Computed values

Crystal	Space group	Case	Theory	Result
Ni2GeS4	Fd-3m	-	DFT-LDA	volume 15.8 Å³ per atom
hexagonal Nb₂SiC	P6₃/mmc	-1% biaxial strain in the (0001) plane	PET-OMAD-S (machine-learned potential)	energy relative to the unstrained cell 1.938 meV/atom; mean in-plane stress, positive in tension -2.194 GPa